DFT results

| formula | space group | case | method | formation energy [eV per atom] |
|---|---|---|---|---|
| TaPt3 | Pm-3m | - | BLYP | -0.51 |
| hexagonal Sr$_2$Zn$_3$Al | P-6m2 | - | r²SCAN | -0.25 |
| tetragonal Ta$_2$Tl | I4/mmm | - | optB88-vdW | 0.39 |
| Fe6Ga3Al2V | Immm | - | GGA-PBEsol | -0.28 |
| cubic NbIrPb | F-43m | - | rSCAN | -0.29 |
| cubic Hf$_2$MoPt | Fm-3m | - | MACE-MPA-0 (machine-learned potential) | -0.63 |
| BaPdZn2 | R-3m | - | DFT-LDA | -0.41 |
| cubic NiRhAl$_2$ | Fm-3m | - | r²SCAN | -0.86 |
| monoclinic FrAgCu$_2$TeSe | C2/m | 2 + 2 superlattice | GGA-PBEsol | -0.28 |
| hexagonal CaIrAs | P-6m2 | - | RPA@r²SCAN | -0.68 |
| orthorhombic ordered Ta$_{0.5}$Nb$_{0.5}$Sb | Pmm2 | - | HSE | -0.19 |
| monoclinic ordered Ba$_{1.5}$Sr$_{0.5}$Ag$_2$Se$_3$ | Cm | - | SevenNet-0 (machine-learned potential) | -1.23 |